Computed values

| compound | symmetry | case | method | work function [eV] |
|---|---|---|---|---|
| La$_2$PtAs (010) | Cmcm | film thickness 11.8 Å | r2SCAN | 3.42 |